Simulation summary

[DFT-LDA] tetragonal Hf4CoAg (P4/mmm, tetragonal), Au incorporated on the Ag sublattice (Au_Ag), substituted fraction x = 1/4: electronic density of states near the Fermi level (within about 0.4 eV) = 0.779 states/eV per atom, total spin magnetic moment of the cell = 0.001 Bohr magnetons, maximum local spin moment = 0.000 Bohr magnetons
[HSE06 hybrid DFT] orthorhombic KNaPdSe2 (Cmc2_1, orthorhombic), Al incorporated on the Pd sublattice (Al_Pd), substituted fraction x = 1/6 (remark: doubtful: it includes the strain energy of another functional's geometry): substitution energy E_sub = 0.61 eV
[DFT (PBEsol)] rhombohedral HfTaNb2C4 (R3m, rhombohedral), (11-20) surface, 4.8 Å thick film: work function = 3.95 eV
[r2SCAN meta-GGA] cubic NaAg3TiSe4 (P-43m, cubic): theoretical largest eigenvalue gap in the neighborhood of the Fermi level = 1.536 eV, theoretical energy gap between occupied and unoccupied states = 1.536 eV